Formula  Symmetry  System  Method  Remark  Formation energy [eV per atom]  experiment
ordered GaP₀.₅As₀.₅  Cm  -  DFT-r2SCAN  -  -0.5  -
Ir₃Si₂ (iridium silicide)  P3̄m1  -  RPA@r2SCAN  -  -0.6  -
intermetallic SrPdAu₄  P6̄m2  -  DFT-r2SCAN  -  -0.5  -
HfTiV6  P21/m  2 + 2 superlattice  DFT-PBEsol  -  0.1  -
LaTaO₄ (lanthanum tantalate)  Cmc2₁  -  DFT-HSE06  -  -3.4  -
Hf4AgHgN2  P-3m1  2 + 2 superlattice  r2SCAN+SOC  -  -1.0  -
Ba₂Ga₆SiGe  Aem2  2/2 superlattice  DFT-PBEsol  -  -0.4  -
Ga2AlInSe2S2  P3m1  1 + 1 superlattice  SevenNet-0+D3(BJ) (machine-learned potential)  -  -0.7  -
intermetallic AuAg  R3̄m  -  DFT-PBEsol  -  0.0  Ag0.5Au0.5 (alloy, Fm-3m): formation enthalpy -0.95 kcal/mol, or -0.0412 eV/atom (solid solution)
Cu2AlGaO4  P2/m  1 + 1 superlattice  DFT-PBEsol  -  -1.7  -
ZnSiSbAs  C2  3 + 3 superlattice  PET-OMat-S (machine-learned potential)  -  0.0  -
Ta3Ti3Ge2  R32  1 + 1 superlattice  SCAN+rVV10  doubtful: it includes the strain energy of another functional's geometry  -0.4  -
intermetallic Cu₃Ag₃Al₂  Pmm2  1/1 superlattice  r2SCAN+rVV10  -  0.0  -
intermetallic Ca₂Pt₂Cd  Immm  -  DFT-r2SCAN  -  -0.9  -
TiCo₂AsP  P3m1  1/1 superlattice  mBEEF  doubtful: it includes the strain energy of another functional's geometry  -0.6  -
intermetallic TiW  Pm3̄m  -  r2SCAN+SOC  -  0.1  -